Simulation summary

ZrWS3Se in #156 (-2.4% biaxial strain in the (0001) plane) was studied in LDA, where its calculated band gap equals 0.00 eV.